Calculations on vacancy-compensated Ca-doped Hf0.5Zr0.5O2 (monoclinic, P21/c) with 3.12% Ca on cation sites and 1.56% vacancies on O sites (ε_xx = ε_yy = -3% referred to the polar phase's (001) plane, this phase's own lowest-energy orientation, one SQS realization, Zr16Hf15CaO63) with r2SCAN (remark: not checked against measurements) yield an ε_r^S (static, mean) of 17.6, a strain-clamped static relative permittivity normal to the film, longest cell axis out of plane and unique twofold axis in plane of 15.3, an average high-frequency dielectric constant ε_∞ of 4.68, a lowest principal static dielectric constant at constant strain of 14.9, an ε_2^S (static, ε_1^S ≤ ε_2^S ≤ ε_3^S, principal values) of 18.5 and a largest principal low-frequency dielectric constant, clamped (fixed strain) of 19.3.

With HSE06, we obtain for polar orthorhombic (Pca21) HfO2 with Sc on 3.12% of the cation sites and Ta on 3.12% of the cation sites (stress-free, one quasi-random Hf30ScTaO64 cell) an ε_r^S (static, mean) of 21.1, a low-frequency dielectric constant along [100], the long axis, at constant strain of 18.6, a low-frequency dielectric constant along [010], clamped cell of 22.9 and a static dielectric constant along the polar c axis at fixed strain of 21.8.

With r2SCAN, we obtain for monoclinic ZrO2 (P21/c) alloyed with C at 6.25% of the metal sites (zero stress, one Zr30C2O64 special quasirandom structure (SQS)) an ε_r^S (static, mean) of 18.9, a lowest principal static dielectric constant at constant strain of 16.5, an ε_2^S (static, ε_1^S ≤ ε_2^S ≤ ε_3^S, principal values) of 19.7 and a largest principal low-frequency dielectric constant, clamped (fixed strain) of 20.4.

Calculations on tetragonal (P42/nmc) ZrO2 doped with 12.5 at.% Ce (cation basis) (ε_xx = ε_yy = -2% referred to the polar phase's (001) plane, this phase's own lowest-energy orientation, one SQS realization, Zr28Ce4O64) with r²SCAN+rVV10 (remark: this method missed its lab check) yield an ε_r^S (static, mean) of 43.0, an out-of-plane static dielectric constant at fixed strain, with the fourfold axis along the film normal of 20.7, a lowest principal static dielectric constant at constant strain of 20.7, an ε_2^S (static, ε_1^S ≤ ε_2^S ≤ ε_3^S, principal values) of 48.6 and a largest principal low-frequency dielectric constant, clamped (fixed strain) of 59.6.